Simulation summary

At the DFT-PBE level, Hf2Au [I4/mmm] ((001) plane strained biaxially by +0.75%) shows a density of states within about 0.2 eV of the Fermi energy of 0.381 states/eV per atom, a ⟨vF⟩ of 4.619 10⁵ m/s, an E_strain of 0.983 meV/atom and an average in-plane stress (tensile positive) of 1.113 GPa. According to DFT-PBEsol, InB4Ge [Pmmm] has a density of states within about 0.2 eV of the Fermi energy of 0.295 states/eV per atom. At the DFT-PBEsol level, 2H-CuInO2 [P6_3/mmc] shows a theoretical minimum direct band gap of 0.779 eV. At the DFT-PBEsol level, ZrSiC2 [P63mc] shows a me* of 0.45 m_e. At the SCAN level, Ta2ZnSi [Pmmm] (at the lattice parameters of Ta2ZnGe) shows a theoretical band gap of 0.00 eV. At the rSCAN level, LiCdCoF6 [P-31c] (magnetic ordering: ferromagnetic) shows a largest on-site spin moment of 3.210 μB. As measured, AlPO4 (phase not stated) has an optical gap of 8.1 eV. At the HSEsol level, low-cristobalite AlPO4 shows a theoretical band gap of 7.26 eV. According to DFT-PBE, GeSi5 [I-4m2] has a heat of formation of 0.01 eV atom⁻¹. According to AM05, PdAu [R-3m] has a heat of formation of -0.05 eV atom⁻¹. According to DFT (LDA), TiTaW2Mo4 [P4/mmm] has a heat of formation of -0.15 eV atom⁻¹. At the DFT-PBE level, In2PbP2 [Cmcm] shows a cell volume per atom of 26.4 A^3/atom. According to DFT-PBEsol, BeGeSb2 [P3m1] has a cell volume per atom of 25.0 A^3/atom. According to DFT-r2SCAN, Ge3Si3N8 [Pm] has a lattice parameter a of 7.810 Å, a unit cell dimension b of 2.993 Å, a unit-cell parameter c of 7.839 Å, a density of 4.328 g/cm3, a mean distance to the closest neighbouring atom of 1.765 Å and an angle β between the conventional lattice vectors a and c of 119.9 degrees. At the MACE-MPA-0 (machine-learned potential) level, CoRu2Si6 [Immm] (remark: without LO-TO splitting) shows a highest phonon wavenumber at q = 0 (without LO–TO splitting) of 387 1/cm. According to DFT-PBEsol, Al3As2Sb [Imm2] (+0.8% uniaxial strain along [100]) (remark: doubtful) has a static dielectric constant of 12.5. According to PET-OMAD-S+D3(BJ) (machine-learned potential), Ca3PCl3 [Pm-3m] (under +2.4% shear between [110] and [001]) has an E_strain of 0.972 meV/atom and a tangential stress of 0.529 GPa.